Calculated properties

AlInO₃ (112̄0) surface in R3c, #161, 5.1 Å thick
functional: DFT-PBEsol
calculated E_gap: 1.66 eV